{"compound": "NbRuPtTi", "space_group": "P4mm", "method": "PET-MAD-S 1.6 (machine-learned potential)", "ΔE_f [eV/atom]": -0.64}
{"compound": "B₃N₂Sb", "space_group": "I4̄m2", "method": "PBEsol", "electronic density of states near the Fermi level (within about 0.2 eV) [states/eV per atom]": 0.207}